First-principles data

Formula & System & Theory & Remark & Result \\
\hline
Bi4 cluster on Rh(111) & lowest in energy among the flat-lying isomers & PBEsol & - & shortest intracluster Bi–Bi distance 3.30 angstrom; shortest bond length to surface Rh 2.62 angstrom; Bader net charge on the supported cluster (positive = electron-deficient) 1.51 e; cluster net spin magnetic moment from Hirshfeld analysis 0.0 μ_B; cluster–support adhesion energy, E_adh (gas-phase cluster fixed in the adsorbed geometry as reference, positive for binding) 14.90 eV \\
Bi_6 adsorbed on pristine β-Si3N4(0001) & lowest in energy among the flat-lying isomers & r2SCAN+rVV10 & the surface is metastable, as it has a lower form & shortest intracluster Bi–Bi distance 3.16 angstrom; shortest bond length to surface N 2.18 angstrom; Bader net charge on the supported cluster (positive = electron-deficient) 2.63 e; cluster net spin magnetic moment from Hirshfeld analysis 0.0 μ_B; cluster–support adhesion energy, E_adh (gas-phase cluster fixed in the adsorbed geometry as reference, positive for binding) 15.86 eV \\
supported Bi_3 cluster on a single layer of MoSe2 & lowest in energy among the flat-lying isomers & r2SCAN+rVV10 & - & shortest intracluster Bi–Bi distance 2.87 angstrom; shortest bond length to surface Se 3.45 angstrom; Bader net charge on the supported cluster (positive = electron-deficient) 0.22 e; cluster net spin magnetic moment from Hirshfeld analysis 0.8 μ_B; cluster–support adhesion energy, E_adh (gas-phase cluster fixed in the adsorbed geometry as reference, positive for binding) 0.76 eV \\
a 2-atom Bi cluster on bare CoSi2(111), ending in a Si-Co-Si trilayer & lowest heaped or upright form & r2SCAN+rVV10 & - & shortest intracluster Bi–Bi distance 2.68 angstrom; shortest bond length to surface Co 2.56 angstrom; Bader net charge on the supported cluster (positive = electron-deficient) 0.21 e; cluster net spin magnetic moment from Hirshfeld analysis 0.4 μ_B; cluster–support adhesion energy, E_adh (gas-phase cluster fixed in the adsorbed geometry as reference, positive for binding) 1.51 eV \\
a 5-atom Bi cluster on a free monolayer of MoS2, with one top S in 16 missing & lowest heaped or upright form & r2SCAN+rVV10 & - & shortest intracluster Bi–Bi distance 2.96 angstrom; shortest bond length to surface Mo 2.88 angstrom; Bader net charge on the supported cluster (positive = electron-deficient) 0.62 e; cluster net spin magnetic moment from Hirshfeld analysis 0.4 μ_B; cluster–support adhesion energy, E_adh (gas-phase cluster fixed in the adsorbed geometry as reference, positive for binding) 3.60 eV \\